First-principles data

When monoclinic Ca5ZnO6 [C2/m, monoclinic] is calculated with DFT (r2SCAN), the electron band mass is 0.42 m_e.